Calculated properties

CdSe (P6₃/mmc, No. 194) / PET-OMAD-S (machine-learned potential) / Hill shear modulus: 12.29 GPa / Hill-averaged Young's modulus: 34.81 GPa / stiffness matrix element C11: 89.14 GPa / stiffness matrix element C12: 58.21 GPa / stiffness matrix element C13: 54.73 GPa / stiffness matrix element C33: 109.5 GPa; vs experiment: CdSe (P63mc): shear modulus = 15.3 GPa, Young's modulus = 41 GPa (polycrystal, 298 K)
La₂MnFeO₆ (Fm3̄m, No. 225) / DFT (r2SCAN) / D(E) averaged from about 0.2 eV below to about 0.2 eV above EF: 0.266 states/eV per atom / spin polarization around the Fermi energy: -83.34 % / maximum local spin moment: 3.621 μ_B
Ta2IrCo5 (Amm2) / DFT-PBE / D(E) averaged from about 0.2 eV below to about 0.2 eV above EF: 0.854 states/eV per atom
Li₂NbAsO₆ (R3, No. 146) / SevenNet-l3i5 (machine-learned potential) / Hill shear modulus: 33.72 GPa / Hill-averaged Young's modulus: 88.65 GPa / stiffness matrix element C11: 206.5 GPa / stiffness matrix element C12: 98.23 GPa / stiffness matrix element C13: 20.54 GPa / stiffness matrix element C33: 102.6 GPa
NiO (P4₂/mmc, No. 131), -1% [100] uniaxial strain / DFT-PBEsol / min. optical phonon freq. at Γ (imag. as negative): 216.2 1/cm
Mg₂Cd₂Se₃Te (P3m1, No. 156) / DFT-PBE / ΔEf: -0.85 eV per atom
Al₆PAs₂Sb₃ (P3m1, No. 156), +2.25% biaxial strain parallel to (0001) / PET-OMat-S (machine-learned potential) / strain-induced change in total energy: 9.768 meV per atom / average in-plane normal stress (+ tensile, − compressive): 2.567 GPa
TiNi₁₅Al₄ (P4/mmm, No. 123), +1.5% biaxial strain in (110), no Poisson relaxation / DFT-PBEsol (remark: doubtful) / D(E) averaged from about 0.4 eV below to about 0.4 eV above EF: 0.816 states/eV per atom